Computed values

We ran PW91 on CuPt-type InAlP2 (under biaxial strain of -1.2% in the (0001) plane) and found that its electron band mass is 0.31 m_e.
When CsInO2 (cesium indium oxide) in No. 194 is calculated with WC, the electron band mass is 0.28 m_e.
When CsAuO (cesium gold oxide) in No. 63 is calculated with PBE+U+D3, the electron band mass is 1.16 m_e.
When SrCaHf2O6 (strontium calcium hafnium oxide) in No. 225 is calculated with SCAN, the electron band mass is 0.49 m_e.
We ran PW91 on K2SnCl6 (potassium tin chloride) in No. 225 (under uniaxial strain of +2.4% in the [110] direction, other dimensions fixed) and found that its electron band mass is 0.55 m_e.
We ran LDA on Ag3PS4 in No. 31 (under biaxial strain of +3.6% in the (001) plane) and found that its electron band mass is 0.22 m_e.
We ran WC on GeZrO4 in No. 125 (remark: doubtful) and found that its electron band mass is 1.01 m_e.
When LaTiNO2 in No. 51 is calculated with LDA, the electron band mass is 0.48 m_e.
We ran PBE on KYTi2O6 (potassium yttrium titanium oxide) in No. 123 (at a pressure of 6 GPa) (remark: doubtful) and found that its electron band mass is 0.57 m_e.
When InBN2 in No. 160 is calculated with r2SCAN, the electron band mass is 0.19 m_e.
When Pb2TiHfO6 (lead titanium hafnium oxide) in No. 123 (at a pressure of 4 GPa) is calculated with GLLB-SC (remark: doubtful), the electron band mass is 0.95 m_e.
We ran PBE on SrLa2SnO6 (strontium lanthanum tin oxide) in No. 155 and found that its electron band mass is 0.54 m_e.
When InGa2Al2As5 (indium gallium aluminum arsenide) in No. 8 is calculated with r2SCAN, the electron band mass is 0.08 m_e.
We ran PBE on W4SSe7 in P3m1 (-1.2% biaxial strain in the (0001) plane) and found that its electron band mass is 0.47 m_e.
We ran vdW-DF-C09 on Mg4SnSe4Te in No. 160 and found that its electron band mass is 0.26 m_e.
In the lab, unstrained TiO2 (anatase, I41/amd) shows an electron mass of 1 m_e (smallest effective mass, slightly oxygen-deficient). We ran PBE on TiO2-II in No. 60 (under biaxial strain of +1.5% in the (100) plane) (remark: doubtful) and found that its electron band mass is 1.99 m_e.
When Ge2N2O in No. 44 is calculated with PBEsol, the electron band mass is 0.33 m_e.
We ran PBEsol+D3 on InGa2Al3P6 (indium gallium aluminum phosphide) in No. 8 (remark: doubtful) and found that its electron band mass is 0.32 m_e.
When SnPtS4 (tin platinum sulfide) in No. 12 is calculated with PBE+D3(BJ), the electron band mass is 0.41 m_e.
We ran PBEsol on a sheet of TiSn3S8 (titanium tin sulfide) (in the ZrSn3S8 lattice) and found that its electron band mass is 0.45 m_e.
When Sc2InAl2N5 (scandium indium aluminum nitride) in No. 166 is calculated with LDA, the electron band mass is 0.39 m_e.
When Sr2AgGaO4 (strontium silver gallium oxide) in No. 123 is calculated with PBEsol, the electron band mass is 0.27 m_e.
When Cd2SSe in No. 115 (-3.6% biaxial strain parallel to (001), zero out-of-plane strain) is calculated with PBE, the electron band mass is 0.09 m_e.
We ran RPBE+D3 on fluoroperovskite CsCaF3 and found that its electron band mass is 0.46 m_e.